When the (110) surface of Bi4Si3O12 (space group I-43d) is calculated with r2SCAN, the valence band maximum below the vacuum level is 6.5 eV.
We ran r2SCAN+rVV10 on a (10-14)-oriented ordered CaTe<sub>0.5</sub>Se<sub>0.5</sub> surface (space group #166) and found that its valence band maximum below the vacuum level is 4.7 eV.
We ran r2SCAN on the (011) facet of barium gold tin selenide (BaAu<sub>2</sub>SnSe<sub>4</sub>) (space group #20) and found that its valence band maximum below the vacuum level is 5.7 eV.
When a (110)-oriented Sc<sub>3</sub>AsS<sub>3</sub> surface (space group #76) is calculated with r2SCAN, the valence band maximum below the vacuum level is 5.2 eV.
When the (0001) surface of Hf2N2Se (space group P-3m1) is calculated with r2SCAN, the valence band maximum below the vacuum level is 6.2 eV.
We ran r2SCAN on a (001)-oriented Ca<sub>4</sub>TeO<sub>7</sub> surface (space group #4) and found that its valence band maximum below the vacuum level is 4.7 eV.
When the (110) surface of Al2SbAs (space group Pmc21) is calculated with r2SCAN+rVV10, the valence band maximum below the vacuum level is 5.3 eV.
When a (110)-oriented Si<sub>2</sub>ON<sub>2</sub> surface (space group #36) is calculated with PBEsol, the valence band maximum below the vacuum level is 6.8 eV.